First-principles data

a-InGaO (In:Ga = 2:1), In atom (bonded to 6 O at 2.16 to 2.31 Å), undefected host, quenched structure no. 8 | r²SCAN with semicore states (remark: such values missed their lab check, which had only other elements; a learned potential made the glass) | quadrupole coupling constant C_Q of ¹¹⁵In: 237 MHz